## Mg2HgF6 (space group P4_2/mnm)
r2SCAN+rVV10 results
E_f: -3.10 eV atom⁻¹